| crystal | case | theory | greatest atomic displacement in the substrate at the instant the recoiling Cl$_3$Si escapes [Å] |
|---|---|---|---|
| H-terminated Si(100)-(2×1) (one H per dimer atom) after addition of 3.4 HCl per nm² | recoil ejection of Cl from the surface, single trajectory, topmost Cl bonded to 1 surface Si atom and given 4.685 eV of kinetic energy along the outward normal, 1.18 nm² supercell, T = 0 K | r2SCAN molecular dynamics | 0.59 |